First-principles data

crystal & symmetry & functional & total magnetic moment per atom [μB per atom] \\
\hline
V2Mn3Ge3 & P6_3/mcm & r²SCAN & 1.2 \\